First-principles data

BiSb3Te6 (space group Pm, #6), nanosheet, 1 layer / DFT-LDA / valence band maximum below the vacuum level 5.3 eV
CdSb-type zinc monoantimonide(010) surface, 7.8 Å film / HSE06@PBE / valence band maximum below the vacuum level 4.9 eV
InAl2As2Sb(100) surface (space group Imm2, #44), 4.2 Å film / DFT (PBEsol) / valence band maximum below the vacuum level 5.3 eV
InTeI, nanosheet / PW91 / valence band maximum below the vacuum level 6.2 eV
MgZnO2 (space group Cm), (010) surface, 6.6 Å film / DFT (PBE) / valence band maximum below the vacuum level 5.7 eV
BaAl2Si2 (space group Pnma), (010) surface, 4.3 Å film / WC / valence band maximum below the vacuum level 3.3 eV
chalcostibite copper antimony disulfide(100) surface, 9.0 Å film / r2SCAN+rVV10 / valence band maximum below the vacuum level 5.1 eV; vs experiment: CuSbS2 (Pnma): ionisation energy 4.98 eV (thermally treated, after in vacuo surface cleaning, residual Na and oxide, XPS)
vacancy-ordered double perovskite cesium hexachlorostannate(IV), (111) slab, 6.2 Å film / r2SCAN meta-GGA / valence band maximum below the vacuum level 7.1 eV